At the SevenNet-l3i5 (machine-learned potential) level, Mo2YSi2C [No. 123] shows an E_form of -0.52 eV/atom.
According to HSE06 hybrid DFT, Au6InSn [Fm-3m] (remark: doubtful: it includes the strain energy of another functional's geometry) has an E_form of -0.06 eV/atom.
According to RPA@r2SCAN, Nb2Li2Se3O [No. 156] has an E_form of -1.39 eV/atom.
According to DFT (PBEsol), AuSrO2 [No. 12] has an E_form of -1.60 eV/atom.
At the DFT (PBEsol) level, Co3ZrB [No. 221] shows an E_form of -0.46 eV/atom.
According to HSE06 hybrid DFT, CaCuAsN [P4/nmm] has an E_form of -0.48 eV/atom.
According to r2SCAN meta-GGA, AlInMgS4 [No. 82] has an E_form of -1.23 eV/atom.
According to DFT (PBEsol), ordered YCuGe0.5Sn0.5 [No. 156] has an E_form of -0.68 eV/atom.
According to optB88-vdW, ordered Nb0.5Ta0.5C [No. 99] (remark: doubtful: it includes the strain energy of another functional's geometry) has an E_form of -0.72 eV/atom.
According to MACE-MPA-0 (machine-learned potential), ZrSi3CGe3 [No. 25] has an E_form of 0.10 eV/atom.
At the DFT (PBEsol) level, ordered CaZnS1.25Se0.75 [No. 156] shows an E_form of -1.20 eV/atom.
At the DFT (PBEsol) level, ordered Ga0.6Al0.4Bi [No. 5] shows an E_form of 0.08 eV/atom.
According to HSE06 hybrid DFT, Ga5InP3Sb3 [No. 156] has an E_form of -0.24 eV/atom.
At the LAK level, Pb5SnS2Te4 [No. 8] (remark: doubtful: it includes the strain energy of another functional's geometry) shows an E_form of -0.48 eV/atom.
According to DFT-LDA, Zr3Pt2RhZn3 [P-62m] (remark: doubtful: it includes the strain energy of another functional's geometry) has an E_form of -0.76 eV/atom.
According to SevenNet-0 (machine-learned potential), ZnCoSi [No. 11] has an E_form of -0.32 eV/atom.
According to SCAN+rVV10, GaScLi2Te4 [No. 82] has an E_form of -0.87 eV/atom.
At the rVV10 level, Ta2ZrNbSi2 [No. 107] shows an E_form of -0.50 eV/atom.
At the SCAN level, ordered GaAs0.5P0.25Sb0.25 [No. 82] (remark: doubtful: it includes the strain energy of another functional's geometry) shows an E_form of -0.32 eV/atom.
At the rSCAN level, La2RhPd [P4/mmm] (remark: doubtful: it includes the strain energy of another functional's geometry) shows an E_form of -0.75 eV/atom.
According to HSE06+D3(BJ), YBi3Se4F4 [P3m1] has an E_form of -1.76 eV/atom.
At the mBEEF level, ZnRh2Ru [No. 123] shows an E_form of -0.16 eV/atom.
According to SevenNet-l3i5 (machine-learned potential), NiSb2 [No. 225] has an E_form of -0.08 eV/atom. In experiments on NiSb2 (ε, Pnnm), the formation enthalpy is -74.1 kJ/mol.
At the r2SCAN meta-GGA level, SrPdF6 [R-3m] shows an E_form of -2.57 eV/atom.
According to r2SCAN+D3(BJ)-ATM, MgZnSi2O6 [I222] (remark: doubtful: it includes the strain energy of another functional's geometry) has an E_form of -2.74 eV/atom.
According to TM, ordered Ge0.75Sn0.25 [No. 156] (remark: doubtful: the cell isn't fully relaxed) has an E_form of 0.07 eV/atom.
At the BLYP level, VZnGe [No. 129] shows an E_form of -0.06 eV/atom.
At the r2SCAN meta-GGA level, Pb2Zn2STe2Se [Pm] shows an E_form of -0.52 eV/atom.
At the PET-MAD-S 1.6+D3(BJ) (machine-learned potential) level, K4FrBr5 [No. 71] shows an E_form of -2.12 eV/atom.
At the HSE06 hybrid DFT level, CaGaH5 [P21] (remark: doubtful: it includes the strain energy of another functional's geometry) shows an E_form of -0.21 eV/atom.
At the RPA@r2SCAN level, Hf3VP4 [P3m1] (remark: doubtful: it includes the strain energy of another functional's geometry) shows an E_form of -1.16 eV/atom.
According to PET-OMAD-S (machine-learned potential), Zn3HfIn2 [No. 123] has an E_form of 0.01 eV/atom.